{"compound": "Ca2Pt2Cd", "system": "(010) film, about 9 Å thick", "method": "r2SCAN", "N(E) within ~0.2 eV of EF [states/eV per atom]": 0.352}
{"compound": "4Hc-tantalum diselenide", "system": "Ti-on-Ta substitution (site 1 of 2), 1 in every 16 substituted", "method": "LDA", "remark": "doubtful: it includes the strain energy of another functional's geometry", "ΔE_sub [eV]": -0.66}
{"compound": "Cd3HgZn2Se6", "space_group": "Cm", "method": "HSE06", "computed largest energy gap near the Fermi level [eV]": 1.349, "computed energy gap between occupied and unoccupied states [eV]": 1.349}
{"compound": "LaFeIrSi2", "space_group": "I-4m2", "system": "(100) surface, 10.2 Å film", "method": "r2SCAN", "remark": "doubtful", "N(E) within ~0.2 eV of EF [states/eV per atom]": 0.490, "spin polarization near the Fermi level [%]": -11.60, "largest single-site spin moment (m_max) [μ_B]": 2.463}
{"compound": "alpha-cristobalite silica", "space_group": "No. 92", "system": "Au-on-Si substitution, dopant: Au, 25%", "method": "PBEsol", "computed largest energy gap near the Fermi level [eV]": 2.224, "computed energy gap between occupied and unoccupied states [eV]": 0.000, "expt.": "undoped SiO2 (hexagonal, P3121): band gap 8.9 eV (direct)"}
{"compound": "indium(I) selenide (001) surface", "space_group": "No. 63", "system": "d_slab = 12.0 Å", "method": "PBEsol", "γ_surf [J/m^2]": 0.25}
{"compound": "NaSO₄ (001) surface", "space_group": "No. 2", "system": "d_slab = 17.3 Å", "method": "HISS", "IP [eV]": 9.42}
{"compound": "Ge₁₀SiC", "space_group": "No. 8", "method": "HSE06", "N(E) within ~0.4 eV of EF [states/eV per atom]": 0.050}
{"compound": "ZrTi6Ge4", "space_group": "R-3m", "system": "(0001) surface, 7.0 Å film", "method": "r2SCAN", "γ_surf [J/m^2]": 1.85}
{"compound": "intermetallic LaZnGa₃", "space_group": "No. 2", "system": "neutral La-on-Zn antisite defect, 30-atom supercell", "method": "HSE06", "N(E) within ~0.4 eV of EF [states/eV per atom]": 0.265}
{"compound": "Rb₂GeClBr₃", "space_group": "No. 71", "method": "PET-OMat-S (machine-learned potential)", "enthalpy of formation [eV atom⁻¹]": -1.46}
{"compound": "Ni₂Zr₂GeSb", "space_group": "No. 43", "system": "Hf-on-Zr substitution, 1 in every 8 substituted", "method": "PET-MAD-S 1.6 (machine-learned potential)", "ΔE_sub [eV]": 0.27}
{"compound": "strontium tin bismuth oxide (Sr₂SnBiO₆)", "space_group": "No. 225", "method": "AM05", "remark": "doubtful: it includes the strain energy of another functional's geometry", "enthalpy of formation [eV atom⁻¹]": -1.86}
{"compound": "scandium indium nitride (Sc₃InN₄)", "space_group": "No. 59", "system": "(010) slab, d_slab = 11.3 Å", "method": "PET-OMat-S (machine-learned potential)", "γ_surf [J/m^2]": 0.99}
{"compound": "AlAuClBr₃", "space_group": "No. 1", "system": "freestanding sheet, 2L", "method": "HSE06+D3", "average distance from each atom to its closest neighbor [Å]": 2.278, "vertical distance between the top and bottom atoms [Å]": 8.687, "average interlayer distance d [Å]": 5.173}
{"compound": "ZrTe2", "space_group": "P63mc", "system": "sheet, 2 layers", "method": "HSE12s", "computed band gap [eV]": 0.00}